Calculated properties

A (100)-cut slab of Al1 In1 O3 (~10 Å thick, indexed on the ordered crystal's axes, outermost O replaced by Se) was studied in HSE, where its valence band maximum below the vacuum level equals 6.34 eV.
An ultrathin sheet of ordered PtS0.75Se1.25 was studied in GGA-PBEsol (remark: doubtful), where its valence band maximum below the vacuum level equals 5.75 eV.
Within DFT-LDA, the (100) Cd2 S2 Te1 Zn1 surface (space group Imm2) (slab thickness = 8.3 Å) is found to have a valence band maximum below the vacuum level of 5.74 eV.
the (010) Cd1 Pb5 S6 surface (space group C2/m) (slab thickness = 12.3 Å) was studied in HISS, where its valence band maximum below the vacuum level equals 5.21 eV.
the (001) F3 Pb1 surface (space group Fm-3m) (slab thickness = 18.0 Å) was studied in r2SCAN+rVV10+SOC, where its valence band maximum below the vacuum level equals 8.36 eV.
An ultrathin sheet of Ge1 O6 Pd2 was studied in HISS, where its valence band maximum below the vacuum level equals 10.23 eV.
the (100) F3 K1 Li2 surface (space group I4/mmm) (slab thickness = 5.6 Å) was studied in N12-SX, where its valence band maximum below the vacuum level equals 8.47 eV.
Within SCAN+rVV10, the (010) surface of Cs2BaCd2O4 (space group C2/m) (7.9 Å film) is found to have a valence band maximum below the vacuum level of 3.65 eV.
Within v2-sregTM, the (11-20) Al3 As1 Ga1 N3 surface (space group P3m1) (slab thickness = 4.9 Å) is found to have a valence band maximum below the vacuum level of 4.98 eV.
Within HSE, the (001) surface of LaTaO4 (space group I41/a) (11.5 Å film) is found to have a valence band maximum below the vacuum level of 7.88 eV.
The (001) surface of CdHgTe2 (space group Pnma) (6.0 Å film) was studied in WC, where its valence band maximum below the vacuum level equals 4.56 eV.
Within r²SCAN, the (10-10) Cd1 Cl6 Rb2 Sn1 surface (space group R-3) (slab thickness = 4.4 Å) is found to have a valence band maximum below the vacuum level of 6.55 eV.
The (110) surface of Ga2PBi (space group I-42d) (4.2 Å film) was studied in GGA-PBEsol, where its valence band maximum below the vacuum level equals 4.89 eV.
Within mTASK, the (010) surface of CuAlSeTe (space group Cc) (12.2 Å film) is found to have a valence band maximum below the vacuum level of 5.09 eV.
The (010) surface of AuAlS2 (space group P2/c) (14.1 Å film) was studied in HSE03, where its valence band maximum below the vacuum level equals 5.76 eV.
the (010) Ag1 Hg1 Rb1 Se2 surface (space group C2/m) (slab thickness = 4.4 Å) was studied in r²SCAN, where its valence band maximum below the vacuum level equals 5.14 eV.